Simulation summary

Q: What does DFT-PBEsol give for Ti₆GaN [#148]?
A: The bulk elastic modulus is 138 GPa.

Q: What does DFT-HSE06 give for LaAlSiO₅ [#15]?
A: The mean nearest-neighbour (NN) distance of silicon for a coordination number of 4 is 1.636 Å.

Task: estimate the HSE06+D3(BJ) result for AlTaSe3S [C2/m] (remark: doubtful: it includes the strain energy of another functional's geometry).
Answer: formation energy from the elements -0.88 eV atom⁻¹

Task: estimate the HSEsol result for the (0001) surface of SnGe [P63/mmc] (14.1 Å film, hydrogen-capped) (remark: doubtful: this k-mesh is coarse for a metal).
Answer: ionization energy 4.68 eV